Relaxed structures from a DFT study of amorphous Ta60Ti15N25; melt-quenched

They can include metastable forms, forms that only their symmetry keeps from distorting, and reference structures, such as a clean host or a free molecule. Many lattices were held, and may come from another functional. Learned potentials proposed many of the starting structures, and made any amorphous part.

A cell of the glass (35 N, 84 Ta and 21 Ti atoms), relaxed in PBEsol with its volume free:
140
Lattice="12.6566 0 0 0 12.6566 0 0 0 12.6566" pbc="T T T"
Ta 11.898 1.296 0.084
Ti 3.316 5.115 0.088
Ta 0.632 3.883 0.192
Ta 0.772 6.875 0.172
Ti 10.201 3.478 0.351
Ta 10.851 11.352 0.621
N 5.355 1.837 0.712
Ta 6.091 7.159 0.895
Ta 3.378 8.201 1.006
Ti 0.969 9.866 1.068
Ta 7.466 2.087 1.274
N 3.215 10.275 1.268
N 9.475 4.902 1.537
Ta 7.969 11.917 1.499
Ta 7 4.699 1.635
N 2.531 6.371 1.587
Ta 5.39 10.411 1.575
N 9.447 10.297 1.678
Ti 3.04 12.177 1.665
Ta 10.844 8.648 1.788
Ta 11.593 5.455 2.131
Ta 8.825 6.712 2.073
Ta 1.952 1.916 2.229
Ta 4.531 3.166 2.21
Ta 7.788 9.186 2.169
Ta 9.975 1.06 2.262
Ta 0.131 12.31 2.385
Ta 5.515 0.574 2.469
Ta 1.839 4.706 2.75
Ta 4.35 6.123 2.771
Ta 12.05 2.83 2.911
Ta 1.127 7.384 2.94
Ta 2.869 9.807 3.248
Ta 9.262 3.738 3.373
N 5.654 4.537 3.35
N 8.662 12.511 3.383
Ti 10.106 11.032 3.529
N 0.668 1.328 3.771
N 3.014 3.128 3.775
Ta 5.414 8.694 3.913
Ti 0.063 9.693 3.935
Ta 7.016 6.048 4.039
N 10.606 9.182 3.973
N 10.348 2.079 4.131
Ta 11.233 7.209 4.136
Ta 6.583 2.723 4.215
Ta 7.19 11.274 4.204
N 12.36 11.489 4.41
N 5.978 0.487 4.493
N 1.821 8.666 4.576
Ta 4.5 11.516 4.572
Ta 8.332 8.652 4.747
Ta 1.86 12.374 4.715
Ta 11.717 0.649 4.87
Ta 4.091 1.57 4.911
Ti 8.768 1.018 5.011
Ta 12.585 5.133 5.01
Ti 3.217 7.189 5.029
Ta 1.389 2.865 5.134
Ta 4.292 4.387 5.113
Ta 9.59 5.617 5.419
Ta 0.598 7.897 5.976
N 4.588 8.453 6.037
Ta 10.698 2.892 6.066
Ta 10.682 8.958 6.124
Ta 3.013 9.794 6.148
N 2.404 1.247 6.173
N 7.271 2.03 6.19
Ta 5.874 6.833 6.218
Ta 7.477 4.214 6.3
N 3.888 5.992 6.478
Ti 0.24 10.995 6.507
Ta 8.858 11.075 6.496
Ti 6.468 0.078 6.653
N 11.216 4.77 6.695
Ta 6.108 9.812 6.655
N 10.951 10.781 6.897
Ta 1.932 5.735 7.207
Ta 8.447 7.258 7.245
Ta 0.637 1.093 7.309
Ta 3.585 12.428 7.256
Ta 10.818 0.075 7.523
Ta 5.479 2.358 7.46
Ta 11.478 6.632 7.582
Ta 2.714 2.858 7.733
Ta 8.511 2.106 7.888
N 7.389 11.031 7.908
Ta 0.04 3.8 7.99
Ta 4.681 4.864 8.031
Ti 3.93 7.554 7.993
N 10.128 8.231 8.103
Ta 9.681 4.6 8.191
Ti 1.45 8.795 8.346
N 5.278 0.364 8.468
Ti 11.508 9.687 8.735
N 2.083 6.897 8.981
N 8.256 6.011 9.102
Ta 8.7 9.539 9.126
Ta 3.615 10.062 9.145
Ta 8.685 12.337 9.131
Ta 6.93 4.39 9.219
Ta 1.03 11.935 9.242
Ti 6.74 7.558 9.326
Ti 6.008 11.208 9.378
Ta 10.961 1.874 9.82
Ti 9.808 7.022 9.795
N 4.711 8.057 9.755
Ta 6.555 1.338 9.929
Ta 3.669 0.429 9.994
N 8.748 1.558 9.996
Ta 2.034 5.015 10.017
Ta 0.091 7.058 10.005
Ta 4.104 3.253 10.22
Ti 1.113 2.272 10.38
Ta 11.558 4.619 10.383
N 7.117 9.409 10.407
N 12.566 0.591 10.601
Ta 11.06 11.739 10.614
Ti 8.671 3.363 10.747
Ta 5.048 5.952 10.669
Ta 2.871 7.739 10.761
Ta 0.773 9.792 10.894
N 9.71 4.984 11.364
N 11.948 2.965 11.538
Ta 5.462 8.998 11.487
Ta 10.957 9.011 11.51
N 2.352 3.588 11.557
Ti 7.856 5.818 11.581
Ta 8.18 10.946 11.56
Ti 3.286 10.609 11.922
Ta 9.063 0.822 11.975
Ta 8.327 8.284 11.997
Ti 5.982 3.37 12.066
Ta 1.268 12.442 12.082
N 4.403 7.131 12.225
N 3.454 12.597 12.156
Ta 5.618 0.001 12.305
N 1.894 8.73 12.305
Ta 3.301 2 12.541
Ta 10.643 6.465 12.452

A cell of the glass (35 N, 84 Ta and 21 Ti atoms), relaxed in PBEsol with its volume free:
140
Lattice="12.6761 0 0 0 12.6761 0 0 0 12.6761" pbc="T T T"
Ta 10.62 5.738 0.236
N 3.331 1.338 0.308
Ta 9.014 3.566 0.321
Ta 1.855 7.738 0.387
Ti 9.673 8.697 0.449
Ti 8.892 11.521 0.367
Ta 11.885 2.634 0.459
N 5.294 10.729 0.472
Ti 3.391 5.053 0.687
Ta 1.512 10.73 0.671
Ta 6.241 3.894 0.904
N 3.711 7.084 0.855
N 10.504 10.529 1.037
N 12.317 4.638 1.115
Ta 6.894 1.205 1.246
Ti 4.266 12.434 1.229
Ta 11.716 12.335 1.255
Ta 5.638 6.717 1.395
Ta 1.67 0.959 1.501
N 9.133 6.976 1.5
Ti 4.186 9.216 1.482
Ti 12.046 9.418 1.758
Ta 9.682 1.344 1.916
Ti 4.022 2.544 2.019
Ta 0.207 6.488 1.996
Ta 6.609 11.075 2.029
N 8.303 12.345 2.084
Ta 1.258 3.699 2.211
Ta 7.641 8.266 2.53
Ta 8.355 5.211 2.555
Ta 11.092 4.253 2.725
N 3.16 4.421 2.677
Ta 2.944 6.617 2.843
N 3.472 0.607 2.905
Ti 9.458 10.508 2.95
Ta 10.432 7.374 3.051
N 5.16 9.929 3.138
Ta 12.256 1.623 3.187
N 12.471 8.003 3.326
Ta 1.718 8.941 3.305
Ta 5.041 4.884 3.437
Ta 0.771 11.551 3.409
Ta 6.785 2.936 3.865
Ta 7.951 0.334 3.974
Ta 4.921 8.034 3.998
Ta 5.083 0.592 4.298
Ta 2.279 1.53 4.355
Ta 9.622 2.6 4.375
Ti 3.82 10.798 4.4
N 8.294 4.356 4.51
Ta 10.756 12.315 4.518
N 6.978 8.262 4.579
Ta 6.631 10.368 4.623
Ta 2.342 4.534 4.681
Ta 11.839 9.37 4.692
Ti 0.266 6.526 4.781
Ta 7.089 6.163 4.857
N 11.417 1.593 5.101
Ta 10.172 5.46 5.052
N 10.046 10.402 5.116
Ta 12.362 3.505 5.338
Ta 8.933 8.674 5.337
N 12.471 11.338 5.319
N 6.948 12.19 5.58
Ta 2.784 7.901 5.818
Ta 4.518 2.881 5.866
Ti 0.246 0.478 6.108
Ta 1.556 10.522 6.084
Ta 4.468 5.863 6.183
Ta 8.753 11.504 6.411
Ti 5.952 8.571 6.524
N 3.573 10.823 6.473
N 5.032 0.969 6.57
Ta 7.125 1.363 6.628
Ta 8.4 3.956 6.579
N 3.033 4.41 6.683
Ta 10.204 1.449 6.756
Ta 3.078 0.2 6.913
Ta 1.863 2.731 7.004
N 9.59 5.642 7.043
Ta 11.309 10.563 7.042
Ta 5.49 11.55 6.966
Ta 1.185 5.589 7.201
Ta 10.764 7.406 7.243
N 0.118 3.642 7.519
Ta 7.842 6.6 7.641
N 8.761 0.445 7.84
Ta 0.801 8.435 7.809
N 1.268 0.839 7.888
Ta 6.214 4.265 7.913
Ta 10.916 4.297 7.903
Ti 8.573 9.264 8.166
Ta 3.325 9.867 8.33
N 6.666 8.246 8.368
Ta 4.805 7.106 8.588
Ta 12.151 1.636 8.656
Ti 5.249 1.859 8.689
Ta 3.514 4.367 8.751
Ti 8.839 2.308 8.896
Ta 0.886 11.695 8.986
Ta 10.347 12.125 9.073
Ta 7.383 12.453 9.207
N 6.569 5.771 9.3
Ta 11.311 9.243 9.427
Ta 5.982 9.967 9.385
Ta 2.471 1.654 9.515
Ta 0.748 3.915 9.622
Ta 4.348 12.25 9.634
Ta 11.905 6.186 9.665
N 0.363 7.983 9.858
Ta 8.4 4.838 10.061
N 3.927 5.967 10.114
Ta 1.949 6.532 10.057
N 5.988 0.831 10.347
Ti 6.981 7.532 10.251
N 3.976 3.047 10.373
Ta 9.624 7.299 10.358
Ta 10.824 3.46 10.657
Ta 1.539 9.47 10.663
Ta 8.648 10.247 10.673
Ta 5.428 4.634 10.813
Ti 7.34 2.271 11.117
N 0.864 11.41 11.212
Ta 12.673 0.735 11.254
Ta 9.888 0.889 11.529
Ti 4.23 7.615 11.502
N 8.353 8.322 11.627
Ti 4.191 10.431 11.567
Ti 2.517 12.623 11.599
Ti 4.804 1.772 11.737
Ta 11.542 10.76 11.712
N 7.346 4.353 11.787
Ta 6.387 12.019 11.827
N 6.025 6.981 11.943
Ta 12.138 7.848 11.861
Ta 2.372 2.958 11.994
Ta 0.672 5.157 12.117
N 2.874 9.327 12.336
Ta 6.646 9.156 12.527
Ta 7.901 6.348 12.616

A cell of the glass (35 N, 84 Ta and 21 Ti atoms), relaxed in PBEsol with its volume free:
140
Lattice="12.6714 0 0 0 12.6714 0 0 0 12.6714" pbc="T T T"
Ti 8.196 2.914 0.112
Ta 11.1 3.859 0.184
Ta 6.093 5.001 0.169
N 6.205 2.746 0.333
Ti 0.903 5.192 0.334
Ta 2.173 10.735 0.311
Ta 2.051 7.723 0.473
Ta 8.78 5.719 0.576
Ta 7.141 8.361 0.611
Ta 12.393 9.393 0.623
Ti 11.381 6.809 0.969
Ta 8.63 12.614 1.118
Ta 9.592 9.84 1.303
Ti 4.694 2.442 1.539
N 9.451 3.897 1.605
N 12.161 5.101 1.737
N 2.567 2.523 1.844
Ta 4.336 9.318 1.834
Ta 4.241 12.161 1.832
Ti 6.605 10.897 1.915
Ta 4.371 6.793 2.008
Ta 11.738 11.79 2
Ta 1.766 0.613 2.084
Ta 10.471 2.085 2.086
Ta 3.159 4.525 2.087
N 7.675 7.028 2.096
Ti 0.512 3.306 2.197
N 9.699 11.474 2.511
Ta 6.464 5.548 2.82
Ti 9.438 7.56 2.789
Ta 6.761 0.975 2.903
Ta 7.995 3.346 3.026
Ta 0.998 6.213 2.957
Ta 10.583 4.916 3.143
Ta 1.647 10.199 3.07
N 0.686 12.082 3.427
Ta 6.698 8.524 3.5
Ta 12.024 8.688 3.492
N 5.579 12.075 3.466
N 11.641 3.133 3.648
N 1.697 4.337 3.648
Ta 9.421 0.332 3.868
N 1.307 8.155 3.905
Ta 12.332 1.207 4.027
Ta 2.618 2.438 4.029
Ta 9.586 10.113 4.126
Ti 4.397 10.627 4.23
N 9.58 6.274 4.35
Ta 3.323 8.1 4.28
Ti 5.362 3.516 4.563
Ta 7.078 11.337 4.791
Ti 3.143 5.232 4.927
Ti 0.279 4.078 5.037
Ta 12.123 11.188 4.954
Ta 2.181 12.518 4.954
Ta 4.926 0.664 5.108
Ta 8.14 4.925 5.169
Ta 10.236 2.915 5.331
Ta 5.743 6.516 5.264
Ta 8.688 7.734 5.515
Ti 7.449 1.877 5.597
N 8.942 11.841 5.608
Ti 11.002 6.039 5.815
Ta 0.983 7.118 5.783
N 4.005 9.484 5.803
Ti 2.022 10.158 6.223
N 5.501 2.297 6.319
Ta 10.443 0.39 6.494
Ta 0.564 1.555 6.525
Ta 11.642 8.8 6.462
Ta 6.329 9.154 6.461
N 8.412 3.393 6.553
Ta 3.402 2.655 6.673
N 0.035 5.329 6.661
Ta 9.428 10.219 6.925
Ti 3.46 7.985 7.048
Ta 4.683 11.207 6.952
N 5.438 7.427 7.239
N 8.141 8.542 7.394
Ta 7.5 12.157 7.375
Ta 6.44 3.766 7.501
Ta 4.417 5.549 7.501
Ta 1.775 4.694 7.642
Ta 12.368 11.37 7.737
Ta 2.603 12.607 7.744
Ta 11.858 3.614 7.758
Ta 9.381 4.762 7.837
Ti 7.173 6.6 7.95
Ta 8.828 2.036 8.126
Ta 5.468 1.26 8.285
Ta 9.75 7.465 8.266
N 1.56 10.839 8.347
Ta 12.32 6.482 8.419
Ti 1.157 8.835 8.512
N 3.102 8.45 9.003
N 6.848 2.551 9.246
Ti 11.629 0.927 9.259
Ta 1.471 1.95 9.251
Ta 5.26 8.322 9.283
Ti 8.025 9.365 9.281
Ta 3.341 10.423 9.333
Ta 9.549 11.836 9.311
Ta 3.474 3.599 9.446
N 8.704 6.018 9.42
Ta 11.179 9.388 9.425
Ta 6.114 11.274 9.54
N 12.248 2.775 9.683
Ta 2.648 6.574 9.669
N 11.691 11.491 9.732
N 9.712 1.219 9.89
Ta 5.369 5.489 10.11
Ta 7.843 4.211 10.153
Ti 10.393 3.12 10.269
Ta 7.63 0.923 10.404
Ta 0.594 4.436 10.431
Ti 1.003 11.802 10.488
N 9.494 10.105 10.573
Ta 10.428 5.888 10.692
Ta 7.515 7.087 10.793
Ta 3.735 0.491 10.87
N 1.613 1.001 11.147
Ta 5.482 2.781 11.051
Ta 0.038 7.46 11.07
N 6.459 9.102 11.057
N 2.941 11.227 11.137
N 1.67 6.207 11.477
N 9.358 4.292 11.677
Ta 9.837 8.334 11.746
Ta 10.985 11.198 11.746
Ta 7.887 10.811 11.77
Ta 4.916 10.499 11.905
Ta 10.074 1.001 11.969
Ta 3.448 5.156 12.018
Ta 4.778 7.662 11.952
Ta 2.363 2.595 12.376
N 0.403 3.239 12.537
Ta 6.076 0.443 12.598
Ta 0.032 1.032 12.597
N 3.433 9.114 12.566
N 0.193 11.422 12.595
